Calculated properties

We ran PBEsol + Landauer transport on Ta solute at the Σ9 (114)[1-10] STGB in fcc Cu (replacing Cu, 3.69 solute atoms per nm²) (remark: the same calculation in r2SCAN missed its lab check on pure metals' clean boundaries; a lower structure may exist; may not be converged) and found that its specific resistance added to the clean boundary's is 0.396 fΩ m², its specific resistance is 0.514 fΩ m², its mean electron reflection probability is 36.8 % and its Landauer conductance per area is 0.7168 ×10¹⁵ S/m².

We ran r²SCAN + Landauer transport on the cobalt-containing Σ = 5 (001) twist boundary in face-centred cubic Ir (replacing Ir, 2.71 solute atoms per nm²) (remark: this method missed its lab check on pure metals' clean boundaries; the functionals differ widely on the added resistance; what a magnetic solute adds depends strongly on the functional; the functionals differ on the solute's moment; may not be converged) and found that its specific resistance added to the clean boundary's is 0.104 fΩ m², its specific resistance is 0.708 fΩ m², its mean electron reflection probability is 58.9 % and its Landauer conductance per area is 0.8324 ×10¹⁵ S/m².

We ran PBEsol + Landauer transport on substitutional W on the Al site at the Σ5(210)[001] symmetric tilt grain boundary of CsCl-type RuAl (solute concentration per unit boundary area: 0.84 nm⁻²) (remark: the same calculation in r2SCAN missed its lab check on pure metals' clean boundaries; the solute hardly binds there; the solute's site lies off the boundary plane; may not be converged) and found that its specific resistance added to the clean boundary's is 0.14 fΩ m², its specific resistance is 1.84 fΩ m², its mean electron reflection probability is 71.1 % and its Landauer conductance per area is 0.3865 ×10¹⁵ S/m².

We ran r²SCAN + Landauer transport on oxygen at the symmetric [1-10] tilt boundary Σ3 (112) of fcc aluminum (interstitial impurity, 2.56 impurity atoms per nm²) (remark: this method missed its lab check on pure metals' clean boundaries; may not be converged) and found that its specific resistance added to the clean boundary's is 0.141 fΩ m², its specific resistance is 0.480 fΩ m², its mean electron reflection probability is 40.4 % and its Landauer conductance per area is 0.8425 ×10¹⁵ S/m².

We ran PBEsol + Landauer transport on the Σ9(221)[1-10] STGB in CsCl-type NiAl with Co substituted for Ni (solute concentration per unit boundary area: 4.06 nm⁻²) (remark: the same calculation in r2SCAN missed its lab check on pure metals' clean boundaries; a lower structure may exist; the solute hardly binds there; the solute's site lies off the boundary plane; what a magnetic solute adds depends strongly on the functional; the functionals differ on the solute's moment; may not be converged; its magnetic state is unsure) and found that its specific resistance added to the clean boundary's is 0 fΩ m², its specific resistance is 1.06 fΩ m², its mean electron reflection probability is 53.1 % and its Landauer conductance per area is 0.4994 ×10¹⁵ S/m².

When Sn solute at a symmetric Σ11 (113)/[1-10] tilt boundary in BCC Mo (replacing Mo, 3.04 solute atoms per nm²) is calculated with r²SCAN + Landauer transport (remark: this method missed its lab check on pure metals' clean boundaries; may not be converged), the specific resistance added to the clean boundary's is 0.142 fΩ m², the specific resistance is 1.00 fΩ m², the mean electron reflection probability is 54.9 % and the Landauer conductance per area is 0.5494 ×10¹⁵ S/m².

We ran LAK + Landauer transport on the silver-containing Σ = 5 (001) twist boundary in face-centred cubic Rh (replacing Rh, 2.77 solute atoms per nm²) (remark: the same calculation in r2SCAN missed its lab check on pure metals' clean boundaries; may not be converged) and found that its specific resistance added to the clean boundary's is 0.097 fΩ m², its specific resistance is 0.473 fΩ m², its mean electron reflection probability is 53.1 % and its Landauer conductance per area is 1.124 ×10¹⁵ S/m².

When Mg substituting for Si at the (131) twin boundary in C54 TiSi2 (1.37 solute atoms per nm², axes named a < b < c) is calculated with PBEsol + Landauer transport (remark: the same calculation in r2SCAN missed its lab check on pure metals' clean boundaries; may not be converged), the specific resistance added to the clean boundary's is -0.24 fΩ m², the specific resistance is 1.68 fΩ m², the mean electron reflection probability is 51.2 % and the Landauer conductance per area is 0.3041 ×10¹⁵ S/m².